With r²SCAN, we obtain for V_O–2H complex near the interface of a-HfO2 on a-In3GaZn2O8 (2.9 Å from interface 1 on the amorphous In3GaZn2O8 side) (remark: one site in one model; includes a wider rearrangement of the stack; a lower structure may be missing; not checked against measurements) a binding energy relative to 2 separated H interstitials 6.3 Å deep in amorphous In3GaZn2O8 (positive for binding), with the Fermi level at the a-In3GaZn2O8 CBM of -0.82 eV. Calculations on bis(tert-butylimido)bis(dimethylamido)molybdenum adsorbed on a full inhibitor layer of acetylacetone (enol) (bound by Hacac + OH* → C5H7O2* + H2O; 3.6 per nm²), less one molecule per cell, on amorphous Al2O3 with 7.2 OH/nm² (1.11 nm² supercell, gas pressure 10 Pa) with transition-state theory on optB88-vdW//r2SCAN+rVV10 (remark: not checked against measurements; crowded by its periodic images; one patch of a glass that a learned potential made; the slab has a lower form; with estimated vibrations) yield a log10 θ_mol,eq (fractional, non-reactive) at 250 °C of -2.6. With PBE0-D3(BJ)//ωB97X-D3(BJ), we obtain for the gas-phase ion-pair formation e⁻ + ReO2(NH2) → ReO2⁻ + NH2⁺ + e⁻ (remark: not checked against measurements) a thermodynamic threshold (T = 0 K) of 13.30 eV. Calculations on Cl atom loss from gaseous GeFCl2 to form GeFCl with ωB97M-V//ωB97X-D3(BJ) (remark: not checked against measurements) yield an energy required to break the bond at T = 0 K of 1.74 eV. Calculations on the transition state of the gas-phase ligand exchange InCl3 + Al(C2H5)3 → In(C2H5)Cl2 + Al(C2H5)2Cl (singlet path) with ωB97X-D3(BJ) yield an incipient Al–Cl bond distance of 2.18 Å and a Mayer bond order of the forming Al-Cl bond of 0.90. Calculations on a single C-for-Ti substitution 0.2 Å under the mixed Si–Ti termination of Ti5Si3(0001) (optimized geometry has C off its nominal site) with rev-vdW-DF2 (remark: this method missed its lab check on pure metals) yield an E_sub (C from CH4(g) − 2 H2(g), Ti to Ti(s)) of 1.45 eV and an E_segr from a like site at 5.1 Å depth to this site (negative if exothermic) of -1.79 eV. Calculations on an O atom (neighbours Ga at 1.81 Å (which has 4 O), Zn at 1.90 Å (4 O), Zn at 1.93 Å (4 O); 3.65 Å from the defect) at an O vacancy holding one H (charge 0; as H on metal; the missing O was bonded to 1 In, 2 Ga and 1 Zn; nearest metals Ga at 1.8 Å, In at 2.5 Å, Ga at 2.6 Å, Zn at 2.6 Å and Zn at 3.3 Å) in a-InGaZnO4 at a low density of 5.53 g/cm³ with HSE06 on r2SCAN geometries (remark: a learned potential made the glass; it may ionize in a larger cell; this form is never the stable one in HSE06) yield a spin-up minus spin-down s-electron count in the atomic PAW sphere of 0.007 electrons and a p-orbital spin population in the atom's PAW sphere of 0.050 electrons. Calculations on HCN* dissociation to CH* and N* on HfN(100) with mixed Hf/N termination with rev-vdW-DF2 (remark: the program warned about an electronic state; a much lower path may exist) yield a stretched C-N bond length in the TS geometry (bond breaking) of 2.27 Å, a ν_imag of the transition state (magnitude, slab frozen) of 233 cm^-1, a net Bader charge of the adsorbate at the transition state of -1.49 e and a change in forward activation energy on including zero-point energy of -0.04 eV. With r2SCAN+rVV10, we obtain for the reaction Si-CH3 + H2S → Si-SH + CH4 of one molecule with one Si-CH3 bond in hydrogenated amorphous silicon carbonitride (SiCN:H) with 39% H (modelled as Si36N22C28H54) (at one 1.85 Å bond picked as typical, with the attacked Si bonded to 1 H, 2 N and 1 C, and the leaving C to 3 H and 1 Si at angles of 110°, 111° and 111° to the bond, with the molecule beside it, before it reacts) (remark: the glass is a bond-switching model) a Si–C distance (attacked atom to leaving atom) of 1.85 Å, an internuclear distance r between the attacked silicon and the sulfur of the attacking molecule of 4.38 Å, an interatomic distance between the reacting molecule's S and the migrating H of 1.35 Å and an internuclear distance r from the migrating H to the leaving-group C of 3.38 Å. Calculations on N2H4 adsorbed on bare Ir(111) (coverage 0.98 per nm², intact) with vdW-DF2 yield a length of the shortest adsorbate-to-surface N-Ir bond of 2.25 Å. With transition-state theory on HSE06-D3(BJ)//r2SCAN+rVV10, we obtain for the reaction O-H* + Hf(NMe2)4 → O-Hf(NMe2)3* + HNMe2 (Hf(NMe2)4 = tetrakis(dimethylamido)hafnium) on amorphous HfO2 with 6.7 OH per nm² (1.19 nm² cell, gas at 10 Pa) (remark: r2SCAN+rVV10 missed its lab check on sticking probabilities; a lower path may exist; one patch of a glass that a learned potential made; with estimated vibrations) a log10 of the reverse rate constant in s⁻¹ at 250 °C of 2.5 and a log10 of the reaction probability at 250 °C of 0.0. Calculations on interstitial H next to interstitial O in monoclinic ZrO2 (P21/c) (charge -1, atom: Zr with 8 O at 2.07 to 2.34 Å, 2.2 Å from the defect) with HSE06 ΔSCF on r2SCAN geometries (remark: such values missed their lab check, which had only other elements) yield a Zr 3d core-level shift (CLS) referenced to the ideal bulk crystal of -0.30 eV. Calculations on Ir5 Sn7 (I4mm) (at the r2SCAN equilibrium geometry) with LAK yield a ρ₀λ product along a (constant mean free path approximation) of 27.9 ×10⁻¹⁶ Ω m², a resistivity–mean free path product for transport along c, constant-λ approximation of 55.4 ×10⁻¹⁶ Ω m² and a product of bulk resistivity and electron mean free path ρ0λ (constant λ, conductivity averaged over directions) of 33.4 ×10⁻¹⁶ Ω m². With rev-vdW-DF2, we obtain for the reaction Mo(N(CH3)2)* → Mo(CH3NCH2)* + H* on Si-terminated hexagonal MoSi2(10-11) (remark: the surface itself rearranges; the barrier may be too low, as DFT didn't follow the whole path) a stretched C-H bond length in the TS geometry (bond breaking) of 1.63 Å, a ν_imag of the transition state (magnitude, slab frozen) of 730 cm^-1, a net Bader charge of the adsorbate at the transition state of 0.25 e and a change in forward activation energy on including zero-point energy of -0.16 eV. Calculations on Si-terminated CoSi2(111) with subsurface interstitial H (H areal density 2.0 nm⁻², energetically preferred site between 2.58 and 5.16 Å deep) with rev-vdW-DF2 (remark: this method missed its lab check on pure metals; the thin clean slab is slightly more stable with its upper planes slid) yield an absorption energy per H atom with respect to H2 gas (negative when exothermic) of 0.87 eV and an energy with respect to surface-adsorbed H of 1.23 eV. With ωB97M-V//ωB97X-D3(BJ), we obtain for the gas-phase dissociation SnMe(NMe2)3⁺ → SnMe(NMe2)2 + NMe2⁺ (remark: not checked against measurements; a ground state's spin is unsure; the ion is taken intact, though it has a lower isomer) an energy change on dissociation at 0 K of 4.35 eV.